With PBEsol, we obtain for the (100) surface of NbMo [Cmmm] (8.0 Å film) a surface energy of 3.29 J m⁻².
Calculations on the (010) surface of Ba2SrSi6 [C2/m] (4.0 Å film) with LDA (remark: doubtful: it includes the strain energy of another functional's geometry) yield a surface energy of 0.90 J m⁻².
With PET-MAD-S 1.6 (machine-learned potential), we obtain for the (110) face of half-Heusler HfPtGe (10.8 Å thick) a surface energy of 2.12 J m⁻².
With PBE, we obtain for the (001) face of C3 Ta2 Ti1 [Immm] (18.8 Å thick) a surface energy of 3.65 J m⁻².
Calculations on the (11-20) surface of ScZnAlO4 [R3m] (6.4 Å film) with SevenNet-l3i5 (machine-learned potential) yield a surface energy of 1.07 J m⁻².
With MACE-MPA-0 (machine-learned potential), we obtain for the (110) surface of Mn2NiAg [P4/mmm] (4.1 Å film) a surface energy of 1.35 J m⁻².
Calculations on the (10-10) face of hexagonal cadmium telluride (7.9 Å thick) with PBEsol yield a surface energy of 0.23 J m⁻².
Calculations on the (100) face of ordered SrZr0.5Ti0.5O3 [I4/m] (8.4 Å thick) with PBE (remark: doubtful: it includes the strain energy of another functional's geometry) yield a surface energy of 1.12 J m⁻².
With PBEsol, we obtain for the (11-20) surface of TlBiS2 [R-3m] (6.1 Å film) a surface energy of 0.60 J m⁻².
With PBEsol+D3, we obtain for the (100) surface of In4GaAs5 [Imm2] (8.6 Å film) (remark: doubtful: it includes the strain energy of another functional's geometry) a surface energy of 0.72 J m⁻².
With PBEsol, we obtain for the (11-20) face of Cr2Te3 (chromium(III) telluride) [R-3] (6.8 Å thick) a surface energy of 0.64 J m⁻².
Calculations on the (001) face of D1a WNi4 (7.1 Å thick) with LDA (remark: doubtful: it includes the strain energy of another functional's geometry) yield a surface energy of 3.27 J m⁻².